- V₂SiN₂S₂(11-20) surface in P-6m2, #187, 7.5 Å film: LDA electron affinity 5.58 eV
- A15 V₃Ni, vanadium-site lead (Pb_V), 1 in 24: PBEsol substitution energy 1.82 eV
- RbNaPtF₆ in P312, #149, neutral native rubidium interstitial (Rbᵢ), 27-atom cell, from the pure elements: r2SCAN (remark: doubtful) formation energy -1.75 eV
- AcCN₂F in P2₁/m, #11, neutral fluorine vacancy (V_F), 40-atom cell: r2SCAN net spin moment of the cell 1 μB, largest spin moment on one atom 0.052 μB
- W₂Ir₃Zn in P4/mmm, #123, zinc-site lithium (Li_Zn), 1 in 4: r2SCAN substitution energy 0.30 eV
- ordered W₀.₂₅Mo₀.₇₅S₀.₅Te₁.₅ in Imm2, #44, neutral tellurium-on-molybdenum antisite (Te_Mo) (next to 6 Te), 24-atom cell, from the pure elements: TM (remark: doubtful: it includes the strain energy of another functional's geometry) formation energy 3.14 eV
- MgB in R-3m, #166: HISS density of states within about 0.2 eV of the Fermi level 0.164 states/eV per atom, mean Fermi velocity 8.880 10⁵ m/s
- La2Pt3InSi4 in C222, As substituting for Si (site 3 of 3), 1 in 12: r2SCAN density of states within about 0.4 eV of the Fermi level 0.286 states/eV per atom
- ordered Mg₀.₂₅Cd₀.₂₅Hg₀.₅S in I-42m, #121, cadmium-site zinc (Zn_Cd), 1 in 8: HISS theoretical widest gap near the Fermi level 2.151 eV, theoretical gap between filled and empty levels 2.151 eV
- GeSi₁₁ in P31m, #157, neutral silicon vacancy (V_Si) (site 1 of 5), 36-atom cell: r2SCAN mean outward shift of the defect site's first shell of neighbours -0.104 Å, largest shift of a host atom 0.259 Å
- rock-salt PbSe, neutral argon interstitial (Arᵢ), 32-atom cell, Pb-rich: BEEF-vdW (remark: doubtful: it includes the strain energy of another functional's geometry) formation energy 3.66 eV
- V3Al in Pm-3n: HSE06 density of states within about 0.4 eV of the Fermi level 0.692 states/eV per atom, spin polarisation near the Fermi level -43.86 %, largest spin moment on one atom 0.553 μB
- Ti₂GaN, slab model of the (11-20) surface, about 9 Å thick (on the ordered crystal's own axes), with Fe for the outermost Ti: HSE06 (remark: doubtful) work function 4.23 eV
- Hf3TiMo4N4 in I4mm: r2SCAN formation energy -1.24 eV per atom
- Sr₂Pt₄Zn₃In in P-4m2, #115: HSE06 density of states within about 0.4 eV of the Fermi level 0.296 states/eV per atom
- PtNi₃ in I4/mmm, #139: r2SCAN density of states within about 0.4 eV of the Fermi level 1.114 states/eV per atom, spin polarisation near the Fermi level -75.35 %, largest spin moment on one atom 0.867 μB
- ScHfAg, (001) film, about 12 Å thick ({001} on the underlying tetragonal axes), with Y for the outermost Sc: optB86b-vdW density of states within about 0.2 eV of the Fermi level 1.397 states/eV per atom
- Ba₆PtAs₂ in P-1, #2, platinum-site cobalt (Co_Pt), 1 in 4: vdW-DF2 (remark: doubtful: it includes the strain energy of another functional's geometry) substitution energy 3.22 eV
- ordered Fe₃Ni₄Al₀.₅Ga₀.₅ in Cmmm, #65: PBEsol+DMFT theoretical band gap 0.00 eV
- BeZnS₂(11-20) surface in Cm, #8, 7.2 Å film: WC (remark: doubtful: it includes the strain energy of another functional's geometry) surface energy 0.67 J/m²
- NaCuBrI(11-20) surface in P3m1, #156, 8.7 Å film: HSE06 mean distance to the nearest neighbour 2.569 Å, distance between the film's outermost nuclei 7.248 Å, shortest distance between two atoms 2.394 Å
- Sc₅ZrSb₆ in C2/m, #12: PET-MAD-S 1.6 (machine-learned potential) bulk modulus 70 GPa
- Ba₂LaAg₆, slab model of the (10-10) surface, about 7 Å thick ({11-20} on the underlying hexagonal axes), with Hg for the outermost Ag: HISS theoretical band gap 0.00 eV
- Au₄ZnGe(010) surface in Fddd, #70, 4.5 Å film: HSEsol (remark: doubtful: it includes the strain energy of another functional's geometry) surface energy 0.99 J/m²
- Zn₃SeTe₂(010) surface in Cc, #9, 6.3 Å film: r2SCAN surface energy 0.38 J/m²
- Au₄Hf₂ZrSn₄ in I-42m, #121, neutral tin vacancy (V_Sn) (site 2 of 2), 33-atom cell, from the pure elements: PBEsol formation energy 3.49 eV
- ScInZnSe₃(100) surface in P2₁/m, #11, 14.6 Å film: r2SCAN theoretical band gap 1.36 eV
- Rb₂LiCrI₆, slab model of the (10-10) surface, about 14 Å thick (on the ordered crystal's own axes), with Cl for the outermost I: r2SCAN net magnetic moment 0.30 μB per atom
- YZr4O9 in P1, neutral O vacancy (site 2 of 9), 28-atom cell, from the pure elements: PBEsol formation energy 5.53 eV
- La₃RhAl₃Ge₂ in P31m, #157, neutral aluminum-on-germanium antisite (Al_Ge), 27-atom cell: PBEsol density of states within about 0.4 eV of the Fermi level 0.499 states/eV per atom
- Pd₁₃Sn₂ in P-1, #2, neutral tin vacancy (V_Sn), 30-atom cell, Pd-rich: r2SCAN formation energy 1.44 eV
- SrZn₄Si₃ in P4/mmm, #123, strontium-site zirconium (Zr_Sr), 1 in 4: PBEsol substitution energy 2.00 eV